r²SCAN+rVV10 predicts that I4/mmm NbGa3(001) covered by Fm-3m Rh(100) has an ideal work of separation (W_sep) of 5.38 J/m^2, a d_min (film–substrate) of 2.58 angstrom and a work function of Rh minus that of NbGa3 of 0.737 eV. r²SCAN+rVV10 predicts that Fm-3m LiCl(100) covered by P6_3/mmc Ti(0001) (remark: this method failed a lab check: work of separation) has an ideal work of separation (W_sep) of 0.535 J/m^2. r²SCAN+rVV10 gives R-3m B6O(10-11) covered by C2/m Al2O3(100) an ideal work of separation (W_sep) of 1.12 J/m^2, a d_min (film–substrate) of 1.57 angstrom and an interface dipole of -2.03 eV. r²SCAN+rVV10 gives Fm-3m CaS(100) covered by R-3m MoB2(10-14) (remark: this method failed a lab check: work of separation) an ideal work of separation (W_sep) of 1.06 J/m^2.